Simulation summary

Ba2InO3F [P4/nmm, No. 129], under biaxial strain of +2% in the (001) plane, other dimensions fixed by DD-PBE0 -> theoretical smallest valence-to-conduction band gap at the same k-point 5.064 eV
KRbLaYS4 [P2/m] by r²SCAN -> theoretical band gap Eg 2.82 eV
Ge3Si [R3m], +2% biaxial strain in the (0001) plane, other dimensions held by PBEsol -> energy relative to the unstrained structure 9.982 meV atom⁻¹, mean in-plane stress σ∥ (positive = tensile) 3.460 GPa
MgCd2F6 [P-31m, No. 162] by PET-MAD-S 1.6+D3(BJ) (machine-learned potential) -> elastic constant C44 46.62 GPa, Hill-averaged Poisson ratio 0.344, longitudinal acoustic velocity (polycrystalline average) 5.082 km s⁻¹, speed of sound (shear waves, polycrystal) 2.481 km s⁻¹, Debye temperature (elastic) 353.2 K
Hf2TaNb3N6 [R32, No. 155] by PBEsol -> volume per atom 10.7 Å3/atom
Nb2Ni4Al3Ge3 [I4/mmm, No. 139], at 5 gigapascals by MACE-MPA-0 (machine-learned potential) -> lowest q = 0 optical phonon frequency ν_opt (minus sign if imaginary) 76.15 cm-1
CuAlSn2O6 [R3, No. 146], at 16 gigapascals by BLYP -> volume per atom 10.7 Å3/atom
MgZnCd2TeSe3 [Cm, No. 8] by r²SCAN -> electron effective mass 0.13 mₑ
HfZrTi2As2 [I4mm, No. 107] by TPSS (remark: doubtful: it includes the strain energy of another functional's geometry) -> enthalpy of formation -1.01 eV atom⁻¹
PbSiGe2 [C2/m, No. 12] by PET-OMAD-S (machine-learned potential) -> B0 53 GPa
IrIn6 [P4/mmm] by PBEsol (remark: without LO-TO splitting) -> highest phonon wavenumber at q = 0 (without LO–TO splitting) 160 cm-1
LaBiO2Cl2 [P4mm] by r²SCAN-L -> electron effective mass 0.34 mₑ
TiNbAl6 [P4/mmm] by HSE06 -> lowest q = 0 optical phonon frequency ν_opt (minus sign if imaginary) 161.7 cm-1
Hg4SnPb3S4 [P3m1, No. 156] by PBEsol -> polycrystalline shear modulus in the Voigt-Reuss-Hill approximation 11.91 GPa, aggregate Young's modulus Y (VRH) 31.59 GPa, elastic constant C11 52.82 GPa, elastic constant C12 21.23 GPa, elastic constant C13 23.93 GPa, elastic constant C33 34.69 GPa
Sb2SSe2 [Pnnm, No. 58] by PBEsol -> mass density 5.504 g/cc, mean nearest-neighbour distance 2.767 Å, a 5.716 Å, lattice parameter b 11.68 Å, unit-cell edge length c 3.919 Å, avg. NN distance at the Sb site (6 neighbors) 2.803 Å
δ′-NbN, at 5 gigapascals by LDA -> N(E) within ~0.2 eV of EF 0.197 states/eV per atom, mean Fermi velocity ⟨vF⟩ 4.968 10⁵ m/s
LaCu2SnGe [I4mm] by PBEsol (remark: without LO-TO splitting) -> highest phonon wavenumber at q = 0 (without LO–TO splitting) 218 cm-1
PdTl2F6 [Fm-3m], -1.5% uniaxial strain along [110] by PBEsol -> energy relative to the unstrained structure 0.237 meV atom⁻¹, uniaxial stress (tension positive) -0.293 GPa
Mg6IrCu2 [P-3m1] by LAK -> volume per atom 17.3 Å3/atom
La2Tl2SSe3 [P3m1] by r²SCAN (remark: without LO-TO splitting) -> highest phonon wavenumber at q = 0 (without LO–TO splitting) 230 cm-1
V2WTa2 [R-3m] by SevenNet-l3i5 (machine-learned potential) -> elastic constant C44 44.80 GPa, Hill-averaged Poisson ratio 0.409, longitudinal acoustic velocity (polycrystalline average) 4.554 km s⁻¹, speed of sound (shear waves, polycrystal) 1.788 km s⁻¹, Debye temperature (elastic) 240.5 K
B2NP [P-4m2, No. 115] by PBEsol -> B0 237 GPa
SrTiNb2O8 [C2/m, No. 12], keeping the SrGeNb2O8 lattice by HSE12s (remark: without LO-TO splitting) -> highest phonon wavenumber at q = 0 (without LO–TO splitting) 970 cm-1
Zr4CN [Cmmm, No. 65], under biaxial strain of +2% in the (010) plane, other dimensions fixed by r²SCAN -> N(E) within ~0.2 eV of EF 0.542 states/eV per atom, energy relative to the unstrained structure 16.89 meV atom⁻¹, mean in-plane stress σ∥ (positive = tensile) 7.798 GPa
Zr2WN3 [P-3m1, No. 164] by rev-vdW-DF2 -> N(E) within ~0.2 eV of EF 0.449 states/eV per atom
anatase TiO2 [I41/amd, No. 141] by r²SCAN+D3(BJ) -> lowest q = 0 optical phonon frequency ν_opt (minus sign if imaginary) 156.8 cm-1
Ru2Si3 [I4/mmm, No. 139] by r²SCAN -> mass density 7.377 g/cc, mean nearest-neighbour distance 2.507 Å, a 3.115 Å, unit-cell edge length c 13.29 Å, avg. NN distance at the Si site (14 neighbors) 2.735 Å; vs experiment: Ru2Si3 (orthorhombic, Pbcn): density 6.96 g/cm³ (X-ray density)
LaAg4Ga2 [I4/mmm, No. 139] by PET-OMat-S (machine-learned potential) (remark: without LO-TO splitting) -> highest phonon wavenumber at q = 0 (without LO–TO splitting) 185 cm-1
PdPt2TeS4Se [P1, No. 1] by r²SCAN+D3(BJ) -> average distance from Pd to its 6 nearest neighbors 2.472 Å
TaAu2 [I4/mmm] by HSE06 -> theoretical band gap Eg 0.00 eV
LaCl2Br [R-3m] by HSE06+D3 (remark: without LO-TO splitting) -> highest phonon wavenumber at q = 0 (without LO–TO splitting) 264 cm-1
Mn2FeCoNi8 [Fmmm] by AM05 (remark: not the ground state) -> N(E) within ~0.4 eV of EF 1.419 states/eV per atom, spin polarization near EF -14.71 %, maximum local spin moment 2.987 μB